Simulation summary

We ran PBEsol on ZrN (P63/mmc) and found that its lattice constant a is 3.169 Å, its lattice constant c is 5.639 Å, its density is 7.125 g/cm³, its mean distance to the nearest neighbour is 2.310 Å and its shortest distance between two atoms is 2.310 Å. When ZrN (Fm-3m) is measured, the density is 7 g/cm³ (ceramic, true specific gravity).

We ran PBEsol on the Ge(Si) defect (site 2 of 4) in monoclinic Ti₃IrSi₄ (Pm) (25% Ge-doped) and found that its lattice constant a is 4.959 Å, its lattice constant b is 3.787 Å, its lattice constant c is 6.177 Å, its mean distance from the doped site to its 9 nearest neighbours is 2.600 Å and its change in volume per atom is 2.463 %.

We ran PBEsol on trigonal aluminium antimonide (P3m1) (+0.8% biaxial strain in the (0001) plane) and found that its lattice constant a is 4.385 Å and its lattice constant c is 7.131 Å.

We ran PBE on O substituting for C in NbMoCN (P3m1) (25% O) and found that its lattice constant a is 2.971 Å, its lattice constant c is 5.537 Å, its mean distance from the doped site to its 6 nearest neighbours is 2.238 Å and its change in volume per atom is 0.572 %.